Calculated properties

## K₄HClBr₂ (space group P2/m), neutral Cu at an interstitial site, 32-atom supercell
PBE0 results
calculated maximum gap around the Fermi energy: 2.639 eV
calculated ε(lowest unoccupied) − ε(highest occupied): 2.639 eV
net μ_spin per cell: 1 μB
highest spin magnetic moment among all atomic sites: 0.221 μB

## CsAgTeS₃ (space group P2₁/c), Sb replacing S (site 3 of 3), on 1 of 12 sublattice sites
r2SCAN results
a: 8.094 angstrom
cell parameter along the b axis: 11.06 angstrom
lattice constant c: 8.722 angstrom
mean dopant-site bond length (CN = 3): 2.769 angstrom
atomic volume change ΔΩ/Ω0: 3.003 %

## Ti-Ag-Au-Ga compound TiAgAuGa (space group P4/nmm)
r2SCAN results
volume: 17 Å³ per atom

## scandium zinc germanide ScZn₂Ge (space group P4/mmm), neutral Sc-on-Ge antisite, 32-atom supercell
HSE06 results
DOS within ~0.4 eV of EF: 0.327 states/eV per atom

## iridium nickel silicide Ir₃NiSi₂ (space group P-4m2), neutral vacant Ni site, relative to the pure elements, supercell of 24 atoms
AM05 results
remark: doubtful: it includes the strain energy of another functional's geometry
defect formation energy: 1.8 eV

## W-Ru-Ni compound W₂RuNi, thin (100)-oriented layer, t_film ≈ 8 Å, surface ∥ parent {110}_tet, Co replacing the outermost Ni
r2SCAN results
work function: 4.7 eV

## In₇GaAl₂P₈Sb₂ (space group Pm)
r2SCAN results
In₄AlP₄Sb–Ga₄AlP₄Sb mixing energy (R3m endmembers as reference): 9.984 meV/atom

## strontium magnesium gold germanide Sr₂MgAu₄Ge₃ (space group P-4m2)
HSE06 results
DOS within ~0.4 eV of EF: 0.328 states/eV per atom

## barium iodide BaI₄ (space group P-1), (100) face, 5.7 Å thick
MS1 results
remark: doubtful: it includes the strain energy of another functional's geometry
surface energy: 0.1 J/m^2

## La-In-Ga compound La₄InGa₂ (space group R-3m), (10-11) face, 13.4 Å thick
mBEEF results
DOS within ~0.2 eV of EF: 0.815 states/eV per atom

## ZnIn6GeN8 (space group Pm), neutral In vacancy (site 6 of 6), 32-atom cell
PBE0 results
calculated maximum gap around the Fermi energy: 1.759 eV
calculated ε(lowest unoccupied) − ε(highest occupied): 1.759 eV
net μ_spin per cell: 3 μB
highest spin magnetic moment among all atomic sites: 0.684 μB

## SnGe₃C₂ (space group P3m1), neutral vacant Ge site (site 1 of 3), relative to the pure elements, supercell of 24 atoms
HSE06 results
remark: doubtful: it includes the strain energy of another functional's geometry
defect formation energy: 0.9 eV

## Al4NP3 (space group R3m), (11-20) surface, 5.5 Å film
MACE-MPA-0+D3(BJ) (machine-learned potential) results
surface energy: 1.0 J/m^2

## strontium titanium oxide Sr₂Ti₂O₅ (space group P4/mmm), neutral Sr self-interstitial, 36-atom supercell
r2SCAN results
largest host-atom relaxation distance: 0.479 angstrom

## NbW₃Se₄Te₄ (space group P3m1), Bi replacing W (site 2 of 3), on 1 of 9 sublattice sites
HSE06 results
DOS within ~0.4 eV of EF: 0.289 states/eV per atom

## Ti-Nb-Ru-Al compound TiNb₂Ru₄Al (space group R-3m), Hg replacing Al, on 1 of 4 sublattice sites
HSE06 results
DOS within ~0.4 eV of EF: 0.336 states/eV per atom